Calculated properties

Compound, Symmetry, Functional, Result, expt.
rhombohedral Hf3O, #167, DFT (r2SCAN), density 13.36 g/cm³; formation energy with respect to competing phases 6 meV per atom; crystal binding energy relative to isolated atoms 6.94 eV per atom; density of states at the Fermi level 0.25 per eV per atom, -
trigonal TlAg2La3, #164, DFT (r2SCAN), density 7.97 g/cm³; formation energy with respect to competing phases 18 meV per atom; crystal binding energy relative to isolated atoms 3.63 eV per atom; density of states at the Fermi level 0.83 per eV per atom, -
trigonal HfTlTe2, #164, r2SCAN+rVV10, density 8.83 g/cm³; formation energy with respect to competing phases 8 meV per atom; crystal binding energy relative to isolated atoms 4.24 eV per atom; density of states at the Fermi level 0.39 per eV per atom, -
orthorhombic TiAlCa2O5, #46, DFT (r2SCAN), density 3.56 g/cm³; formation energy with respect to competing phases 30 meV per atom; crystal binding energy relative to isolated atoms 6.22 eV per atom; density of states at the Fermi level 0.15 per eV per atom, -
monoclinic Sc6S5, #12, DFT (r2SCAN), density 3.48 g/cm³; formation energy with respect to competing phases 4 meV per atom; crystal binding energy relative to isolated atoms 5.45 eV per atom; density of states at the Fermi level 0.44 per eV per atom, -
Ca2InGe2, P4/mbm, DFT (PBEsol), density 4.83 g/cm³; formation energy with respect to competing phases 6 meV per atom; density of states at the Fermi level 0.44 per eV per atom, -
trigonal Re2N, #162, DFT (r2SCAN), density 18.10 g/cm³; formation energy with respect to competing phases 483 meV per atom; crystal binding energy relative to isolated atoms 6.23 eV per atom; density of states at the Fermi level 0.48 per eV per atom, -
orthorhombic Ga2Fe3Mn3, #47, DFT (r2SCAN), density 7.50 g/cm³; formation energy with respect to competing phases 35 meV per atom; crystal binding energy relative to isolated atoms 3.78 eV per atom; density of states at the Fermi level 0.40 per eV per atom, -
orthorhombic IrAsS, #29, DFT (r2SCAN), density 10.13 g/cm³; formation energy with respect to competing phases -166 meV per atom; crystal binding energy relative to isolated atoms 5.02 eV per atom, "IrAsS (pyrite type, Pa-3): density = 10.23 g/cm³ (298 K, X-ray density)"
orthorhombic Rh3LaSb2, #62, DFT (r2SCAN), density 9.35 g/cm³; formation energy with respect to competing phases 92 meV per atom; crystal binding energy relative to isolated atoms 4.95 eV per atom; density of states at the Fermi level 0.54 per eV per atom, -
orthorhombic MgTeO3, #61, DFT (r2SCAN), density 4.56 g/cm³; formation energy with respect to competing phases 16 meV per atom; crystal binding energy relative to isolated atoms 4.40 eV per atom, -
tetragonal ZnLiRbS2, #119, r2SCAN+rVV10, density 3.48 g/cm³; formation energy with respect to competing phases -42 meV per atom; crystal binding energy relative to isolated atoms 3.38 eV per atom, -
Au3In, Pmmn, DFT (PBEsol), density 16.37 g/cm³; formation energy with respect to competing phases 0 meV per atom; density of states at the Fermi level 0.33 per eV per atom, -
monoclinic InBi3Te6, #8, r2SCAN+rVV10, density 7.34 g/cm³; formation energy with respect to competing phases 14 meV per atom; crystal binding energy relative to isolated atoms 2.82 eV per atom, -
TlAgS, Pnma, DFT (r2SCAN), density 7.84 g/cm³; formation energy with respect to competing phases 12 meV per atom; crystal binding energy relative to isolated atoms 2.92 eV per atom, -
rhombohedral ZrMnO3, #161, DFT (r2SCAN), density 5.32 g/cm³; formation energy with respect to competing phases 45 meV per atom; crystal binding energy relative to isolated atoms 6.45 eV per atom, -
monoclinic NbO2, #14, r2SCAN+rVV10, density 5.94 g/cm³; formation energy with respect to competing phases -40 meV per atom; crystal binding energy relative to isolated atoms 7.00 eV per atom, "NbO2 (tetragonal, I41/a): density = 5.9 g/cm³ (theoretical density), cohesive energy = 6.9272 eV per atom (0 K)"
tetragonal ZrMgN2, #141, rev-vdW-DF2, density 5.21 g/cm³; formation energy with respect to competing phases -86 meV per atom, -
orthorhombic Sb4S3, #62, DFT (r2SCAN), density 4.12 g/cm³; formation energy with respect to competing phases 50 meV per atom; crystal binding energy relative to isolated atoms 2.89 eV per atom, -
monoclinic CrCaRaF7, #14, r2SCAN+U, density 5.09 g/cm³; formation energy with respect to competing phases 33 meV per atom, -
Mg2MnAsO6, P1, r2SCAN+U, density 4.65 g/cm³; formation energy with respect to competing phases 92 meV per atom, -
rhombohedral PbTb2Te, #166, hybrid DFT (HSE06), density 8.85 g/cm³; formation energy with respect to competing phases 20 meV per atom, -
Sc3GeN2, C2/m, DFT (r2SCAN), density 4.29 g/cm³; formation energy with respect to competing phases 273 meV per atom; crystal binding energy relative to isolated atoms 5.74 eV per atom; density of states at the Fermi level 0.31 per eV per atom, -
monoclinic AuCaSr3, #8, DFT (r2SCAN), density 3.89 g/cm³; formation energy with respect to competing phases 16 meV per atom; crystal binding energy relative to isolated atoms 2.54 eV per atom; density of states at the Fermi level 0.88 per eV per atom, -